Simulation summary

| compound | symmetry | case | functional | remark | result |
|---|---|---|---|---|---|
| CaAuBi | Cmc21 | neutral Au vacancy, 24-atom cell | r2SCAN meta-GGA | doubtful: the average over energy may be far from the value at the Fermi level itself, and can even change the other way | D(E) averaged from about 0.4 eV below to about 0.4 eV above E_F 0.154 states/eV per atom |
| Ba1 Ir2 Sn2 | Cmme | rhodium atom occupying an iridium lattice site (4-fold site), 1/12 substitution | optB88-vdW | - | D(E) averaged from about 0.4 eV below to about 0.4 eV above E_F 0.623 states/eV per atom |
| Hf1 Pt2 S10 Ta2 | P-1 | - | optPBE-vdW | - | D(E) averaged from about 0.4 eV below to about 0.4 eV above E_F 0.296 states/eV per atom |
| Mn2AlB2 MAB phase | - | palladium atom occupying a manganese lattice site, 1/10 substitution | MS-B86bl | - | D(E) averaged from about 0.4 eV below to about 0.4 eV above E_F 0.375 states/eV per atom; degree of spin polarisation around E_F 20.49 %; net spin magnetic moment per cell 2.438 Bohr magnetons; highest spin magnetic moment among all atomic sites 1.085 Bohr magnetons |
| Ag2 Sr1 Zn1 | R3m | - | HISS | - | D(E) averaged from about 0.4 eV below to about 0.4 eV above E_F 0.356 states/eV per atom |
| La2Pd4InAl3 | C222 | neutral Pd-on-Al antisite (4-fold site), 30-atom cell | DFT (PBEsol) | - | D(E) averaged from about 0.4 eV below to about 0.4 eV above E_F 0.665 states/eV per atom |
| Fe1 Mo1 Ti6 | Fmmm | - | DFT (PBEsol) | - | D(E) averaged from about 0.4 eV below to about 0.4 eV above E_F 1.403 states/eV per atom |
| La2Zn3Ga2 | C2/m | - | DFT (PBEsol) | - | D(E) averaged from about 0.4 eV below to about 0.4 eV above E_F 0.609 states/eV per atom; VRH shear modulus G 30.56 GPa; polycrystalline Young's modulus (Hill) 79.36 GPa; isotropic Poisson ratio (VRH) 0.298; aggregate compressional wave velocity V_P 3.889 km s⁻¹; polycrystalline transverse sound velocity 2.084 km s⁻¹ |
| Ag3 Ge1 S4 | I-42m | selenium atom occupying a sulfur lattice site, 1/16 substitution | r2SCAN meta-GGA | - | D(E) averaged from about 0.4 eV below to about 0.4 eV above E_F 0.530 states/eV per atom |
| C1 Y5 | R-3m | phosphorus atom occupying a carbon lattice site, 1/4 substitution | GAM | - | D(E) averaged from about 0.4 eV below to about 0.4 eV above E_F 1.312 states/eV per atom |
| Ca2 In1 Rh4 Sb3 | C222 | germanium atom occupying an antimony lattice site (5-fold site), 1/9 substitution | HSE06 hybrid DFT | - | D(E) averaged from about 0.4 eV below to about 0.4 eV above E_F 0.429 states/eV per atom |
| C1 Mo1 N1 Ti1 | P3 | neutral carbon-site vacancy, calculated in a cell of 36 atoms | r2SCAN meta-GGA | - | D(E) averaged from about 0.4 eV below to about 0.4 eV above E_F 0.377 states/eV per atom |
| S1 Sn3 Zr5 | P63/mcm | neutral native tin interstitial, calculated in a cell of 36 atoms | DFT (PBEsol) | doubtful: the average over energy may be far from the value at the Fermi level itself, and can even change the other way | D(E) averaged from about 0.4 eV below to about 0.4 eV above E_F 0.483 states/eV per atom |
| Ag8 Cu1 In5 | P3m1 | zinc atom occupying a silver lattice site (site 6 of 8), 12.5% Zn doping | PBEsol+D3(BJ) | - | D(E) averaged from about 0.4 eV below to about 0.4 eV above E_F 0.330 states/eV per atom |
| Ga3 Ni1 Sr1 | I4mm | - | r2SCAN meta-GGA | - | D(E) averaged from about 0.4 eV below to about 0.4 eV above E_F 0.479 states/eV per atom |
| Mo2 Ta1 W1 | P4/mmm | neutral tungsten antisite on the molybdenum site, calculated in a cell of 32 atoms | HSE06 hybrid DFT | - | D(E) averaged from about 0.4 eV below to about 0.4 eV above E_F 0.379 states/eV per atom |